Computed values

compound & symmetry & system & theory & remark & result \\
\hline
InGaO3 & R3c, #161 & (11-20) facet, 10.5 Å film & DFT (PBEsol) & - & nearest-neighbor distance averaged over all atoms 1.940 Å; distance between the top and bottom atomic planes of the slab 9.715 Å; shortest nearest-neighbor distance 1.832 Å \\
wolframite indium tantalate & - & (001) facet, 5.2 Å film & DFT (r2SCAN) & - & nearest-neighbor distance averaged over all atoms 1.905 Å; distance between the top and bottom atomic planes of the slab 4.275 Å; shortest nearest-neighbor distance 1.812 Å \\
Mg3SSe2 & I-4m2, #119 & (100) facet, 6.2 Å film & DFT (PBEsol) & - & nearest-neighbor distance averaged over all atoms 2.462 Å; distance between the top and bottom atomic planes of the slab 4.481 Å; shortest nearest-neighbor distance 2.384 Å \\
Ru3Pt & Imm2, #44 & (100) facet, 6.8 Å film & DFT (r2SCAN) & - & nearest-neighbor distance averaged over all atoms 2.567 Å; distance between the top and bottom atomic planes of the slab 5.614 Å; shortest nearest-neighbor distance 2.506 Å \\
PtNiSi2 & Pmc2_1, #26 & (010) facet, 5.8 Å film & DFT (PBEsol) & - & nearest-neighbor distance averaged over all atoms 2.301 Å; distance between the top and bottom atomic planes of the slab 4.507 Å; shortest nearest-neighbor distance 2.277 Å \\
TaMoSe4 & Cm, #8 & two-dimensional (2D) nanosheet, 1 layer & PBE+D3(BJ) & - & nearest-neighbor distance averaged over all atoms 2.560 Å; geometric thickness (center to center of the outermost atoms) 3.366 Å; a 3.366 Å; b-axis length 5.835 Å \\
β-germanium(IV) nitride & - & (0001) facet, 7.7 Å film & DFT (PBEsol) & - & nearest-neighbor distance averaged over all atoms 1.798 Å; distance between the top and bottom atomic planes of the slab 6.848 Å; shortest nearest-neighbor distance 1.727 Å \\
Mn2InB2 & Cmmm, #65 & (100) facet, 4.3 Å film & DFT (PBEsol) & doubtful & nearest-neighbor distance averaged over all atoms 2.032 Å; distance between the top and bottom atomic planes of the slab 3.072 Å; shortest nearest-neighbor distance 1.696 Å \\
bismuth-I & - & (10-11) facet, 11.3 Å film & DFT (PBE) & - & nearest-neighbor distance averaged over all atoms 3.121 Å; distance between the top and bottom atomic planes of the slab 9.445 Å; shortest nearest-neighbor distance 3.117 Å \\
RhPb2 & I4/mcm, #140 & (101) facet, 4.4 Å film & DFT (r2SCAN) & - & nearest-neighbor distance averaged over all atoms 2.746 Å; distance between the top and bottom atomic planes of the slab 3.089 Å; shortest nearest-neighbor distance 2.729 Å \\
TiVSi4 & P2/c & (001) surface, 11.5 Å film & DFT-LDA & - & nearest-neighbor distance averaged over all atoms 2.432 Å; distance between the top and bottom atomic planes of the slab 10.45 Å; shortest nearest-neighbor distance 2.392 Å \\
TaCo3 & R-3m & (0001) surface, 4.1 Å film & DFT (PBEsol) & - & nearest-neighbor distance averaged over all atoms 2.430 Å; distance between the top and bottom atomic planes of the slab 1.991 Å; shortest nearest-neighbor distance 2.430 Å \\
LaVN2F2 & Imma, #74 & (110) facet, 8.0 Å film & DFT (PBEsol) & - & nearest-neighbor distance averaged over all atoms 1.872 Å; distance between the top and bottom atomic planes of the slab 7.481 Å; shortest nearest-neighbor distance 1.638 Å \\
HfTaC2 & P4/mmm & (110) surface, 6.8 Å film & DFT (PBE) & - & nearest-neighbor distance averaged over all atoms 2.224 Å; distance between the top and bottom atomic planes of the slab 4.638 Å; shortest nearest-neighbor distance 2.105 Å \\
RuIr & P-3m1 & (10-10) surface, 4.7 Å film & DFT (PBEsol) & - & nearest-neighbor distance averaged over all atoms 2.592 Å; distance between the top and bottom atomic planes of the slab 2.832 Å; shortest nearest-neighbor distance 2.573 Å \\
HfSn2Te5Se & - & sheet & DFT (PBE) & - & nearest-neighbor distance averaged over all atoms 2.860 Å; geometric thickness (center to center of the outermost atoms) 3.830 Å; a 3.927 Å; b-axis length 21.90 Å; mean separation ⟨d⟩ between tellurium and its 3 closest neighbors 2.970 Å \\
CaSnF2I2 & P4mm, #99 & two-dimensional (2D) nanosheet, 1 layer & rev-vdW-DF2 & - & nearest-neighbor distance averaged over all atoms 2.708 Å; geometric thickness (center to center of the outermost atoms) 6.035 Å; a 4.043 Å \\
ZrPt & Cmcm, #63 & (001) facet, 8.5 Å film & DFT (PBEsol) & - & nearest-neighbor distance averaged over all atoms 2.685 Å; distance between the top and bottom atomic planes of the slab 6.259 Å; shortest nearest-neighbor distance 2.680 Å \\
dinickel trioxide & R-3c, #167 & (0001) facet, 4.4 Å film & DFT (PBE) & - & nearest-neighbor distance averaged over all atoms 1.834 Å; distance between the top and bottom atomic planes of the slab 2.984 Å; shortest nearest-neighbor distance 1.819 Å \\
ordered AlP0.5As0.5 & R3m, #160 & (11-20) facet, 6.0 Å film & DFT (PBE) & - & nearest-neighbor distance averaged over all atoms 2.394 Å; distance between the top and bottom atomic planes of the slab 4.545 Å; shortest nearest-neighbor distance 2.333 Å \\
Ta2NbC3 & Immm, #71 & (001) facet, 19.0 Å film & DFT (PBE) & - & nearest-neighbor distance averaged over all atoms 2.201 Å; distance between the top and bottom atomic planes of the slab 17.46 Å; shortest nearest-neighbor distance 2.098 Å \\
Zn2Al5 & C2/m, #12 & (001) facet, 8.3 Å film & DFT (PBE) & - & nearest-neighbor distance averaged over all atoms 2.725 Å; distance between the top and bottom atomic planes of the slab 6.987 Å; shortest nearest-neighbor distance 2.687 Å \\
InSb3SeTe5 & Pm, #6 & two-dimensional (2D) nanosheet, 2 layers & PBE+D3(BJ) & - & nearest-neighbor distance averaged over all atoms 2.947 Å; geometric thickness (center to center of the outermost atoms) 17.03 Å; mean layer spacing 9.838 Å \\
ScNi2Si2 & I4/mmm, #139 & (100) facet, 7.6 Å film & DFT (PBE) & - & nearest-neighbor distance averaged over all atoms 2.355 Å; distance between the top and bottom atomic planes of the slab 6.094 Å; shortest nearest-neighbor distance 2.229 Å \\